According to DFT-r2SCAN, Fe$_{4}$TlSb$_{12}$ (space group Im-3) has an atomic volume of 23.4 Å³/atom.